Calculated properties

orthorhombic PtGeS(100) surface [Pca2₁], film thickness 11.7 Å
functional: PET-OMat-S+D3(BJ) (machine-learned potential)
E_surf: 1.50 J/m2

YPdNiIn [F-43m], (110) surface, 9.3 Å film
functional: HSE
remark: doubtful: it includes the strain energy of another functional's geometry
E_surf: 1.01 J/m2

In4AlP4Sb [Imm2], (100) surface, 8.4 Å film
functional: N12
remark: doubtful: it includes the strain energy of another functional's geometry
E_surf: 0.53 J/m2

ScBiO3 [Pnma], (001) surface, 11.1 Å film
functional: GGA-PBEsol
E_surf: 0.96 J/m2

CrZn4 [I4/m], (110) surface, 4.2 Å film
functional: HSE
remark: doubtful: it includes the strain energy of another functional's geometry
E_surf: 1.01 J/m2

tetragonal KCdAs(100) surface [P4/nmm], film thickness 11.3 Å
functional: optB88-vdW
remark: doubtful: it includes the strain energy of another functional's geometry
E_surf: 0.58 J/m2

hexagonal Hf₄C₂AsTe(11-20) surface [P-6m2], film thickness 3.4 Å
functional: HSE12s
remark: doubtful: it includes the strain energy of another functional's geometry
E_surf: 1.44 J/m2

CoPt3 [Pm-3m], (111) surface, 11.1 Å film
functional: MEAM (force field)
E_surf: 1.86 J/m2

tetragonal La₂Sb(101) surface [P4/nmm], film thickness 8.2 Å
functional: GGA-PBEsol
E_surf: 1.02 J/m2

tetragonal SrLa₄Se₅(100) surface [I4/mmm], film thickness 8.5 Å
functional: PET-OMAD-S (machine-learned potential)
E_surf: 0.71 J/m2

orthorhombic TaW₂Mo(010) surface [Immm], film thickness 8.9 Å
functional: EAM (force field)
E_surf: 2.34 J/m2

Hf2TaRu [P4/mmm], (110) surface, 11.3 Å film
functional: GGA-PBEsol
E_surf: 2.22 J/m2

Nb2V3Al [P63/mmc], (10-10) surface, 12.7 Å film
functional: PET-MAD-S 1.6 (machine-learned potential)
E_surf: 2.56 J/m2

orthorhombic BaCaCdSb₂(100) surface [Cmc2₁], film thickness 9.4 Å
functional: WC
remark: doubtful: it includes the strain energy of another functional's geometry
E_surf: 0.78 J/m2

monoclinic NbWGe₂Si₂(100) surface [C2/m], film thickness 16.3 Å
functional: optB88-vdW
remark: doubtful: it includes the strain energy of another functional's geometry
E_surf: 1.60 J/m2

hexagonal Sr₂NiCu(10-10) surface [P6₃/mmc], film thickness 10.8 Å
functional: PET-OMat-S (machine-learned potential)
E_surf: 0.64 J/m2